Calculated properties

ZrOs (Pm3̄m) / DFT (r2SCAN) / bulk elastic modulus: 220 GPa
RhSF (P4₂/mmc) / DFT (r2SCAN) / shear elastic modulus: 74 GPa / tensile modulus: 189 GPa
Ca₃Cd₂O₅ (C2/m) / G0W0@r²SCAN / computed smallest vertical QP gap minus fundamental QP gap (G₀W₀ without e–h interaction): 0.30 eV
LiHTeO4 (Pc) / r²SCAN+D4 / D_calc: 4.44 g/cm³ / E_hull (compound itself excluded from the hull): 35 meV/atom
GeSi₉ (I4̄) / HSE06+D3 / computed minimum direct band gap: 1.78 eV / computed band gap in the presence of spin-orbit coupling: 1.04 eV / D_calc: 2.73 g/cm³ / E_hull (compound itself excluded from the hull): 4 meV/atom
La₃PdGa (Cmmm) / DFT (r2SCAN) / heat of formation: -0.58 eV/atom
Cd₅(SH)S₄Cl (Pmn2₁) / hybrid DFT (HSE06) / computed minimum direct band gap: 2.49 eV / computed band gap in the presence of spin-orbit coupling: 2.47 eV
CeAl₂ (I4₁/amd) / DFT (r2SCAN) / net magnetization: 0.00 μB/atom
ilmenite TiSnO₃ / r²SCAN+U+rVV10 / shear elastic modulus: 30 GPa / tensile modulus: 73 GPa
NaNbO3 (R3c) / r²SCAN+rVV10 / conduction-band density of states effective mass: 3.11 m₀ / hole density-of-states effective mass: 15.63 m₀ / closest approach in energy of the next band to the lowest conduction band in the vicinity of the CBM: 0.00 eV / electron effective mass in the lightest direction: 1.01 m₀ / heaviest principal electron mass: 1.43 m₀ / energy separation between the CBM and the opposite-spin conduction band edge: 0.00 eV
Ca₄Al₆O₁₂(O₂) (R3m) / DFT (r2SCAN) / self-trapping energy E_ST of a hole: 1.64 eV / self-trapped hole level depth: 3.21 eV / STH level depth on oxygen: 3.21 eV
La2Mg16Al (R3m) / DFT (r2SCAN) / bulk elastic modulus: 41 GPa